Q: What does r2SCAN give for AgBiZnF6 (P-31c)?
A: The elastic constant (C11) is 99.4 GPa, the elastic constant (C12) is 77.2 GPa, the elastic constant (C13) is 37.2 GPa, the elastic constant (C33) is 34.2 GPa, the elastic constant (C44) is 11.2 GPa and the elastic constant (C15) is 2.6 GPa.

Task: estimate the r2SCAN result for Cu4ZrSe4 (I-42m).
Answer: elastic constant (C11) 104 GPa, elastic constant (C12) 43.0 GPa, elastic constant (C13) 51.4 GPa, elastic constant (C33) 101 GPa, elastic constant (C44) 32.0 GPa and elastic constant (C66) 40.2 GPa

Q: What does r2SCAN give for Sc5PdIn4 (P4/mmm)?
A: The elastic constant (C11) is 104 GPa, the elastic constant (C12) is 61.0 GPa, the elastic constant (C13) is 66.1 GPa, the elastic constant (C33) is 99.6 GPa, the elastic constant (C44) is 57.1 GPa and the elastic constant (C66) is 48.5 GPa.

Q: What does r2SCAN give for Ti2CoPt (P2/m)?
A: The elastic constant (C46) is -16.7 GPa.

Task: estimate the r2SCAN result for CaRu2As2 (I4/mmm).
Answer: elastic constant (C11) 234 GPa, elastic constant (C12) 91.3 GPa, elastic constant (C13) 58.6 GPa, elastic constant (C33) 119 GPa, elastic constant (C44) 42.8 GPa and elastic constant (C66) 102 GPa

Q: What does r2SCAN give for Ag2Mo2O5(SeO3)2 (C2/c)?
A: The elastic constant (C46) is -2.7 GPa.

Task: estimate the r2SCAN result for TiCoAl (P-62m).
Answer: elastic constant (C11) 243 GPa, elastic constant (C12) 124 GPa, elastic constant (C13) 107 GPa, elastic constant (C33) 192 GPa and elastic constant (C44) 88.4 GPa

Task: estimate the r2SCAN+rVV10 result for wurtzite InAs (P63mc).
Answer: elastic constant (C11) 100 GPa, elastic constant (C12) 45.1 GPa, elastic constant (C13) 32.6 GPa, elastic constant (C33) 118 GPa and elastic constant (C44) 23.0 GPa

Task: estimate the r2SCAN result for Zr3Au2Al4 (C2/m).
Answer: elastic constant (C11) 239 GPa, elastic constant (C12) 89.3 GPa, elastic constant (C13) 65.6 GPa, elastic constant (C22) 243 GPa, elastic constant (C23) 85.7 GPa and elastic constant (C33) 223 GPa

Q: What does r2SCAN+rVV10 give for MgPtF6 (C2/m)?
A: The elastic constant (C44) is 12.1 GPa, the elastic constant (C55) is 88.5 GPa, the elastic constant (C66) is 11.7 GPa, the elastic constant (C15) is -36.6 GPa, the elastic constant (C25) is 7.2 GPa and the elastic constant (C35) is -8.5 GPa.

Q: What does r2SCAN give for Zr2NiRuBi2 (I-42d)?
A: The elastic constant (C11) is 221 GPa, the elastic constant (C12) is 79.7 GPa, the elastic constant (C13) is 79.8 GPa, the elastic constant (C33) is 220 GPa, the elastic constant (C44) is 54.9 GPa and the elastic constant (C66) is 54.3 GPa.

Task: estimate the r2SCAN result for α-Mg2V2O7 (P21/c).
Answer: elastic constant (C46) 0.7 GPa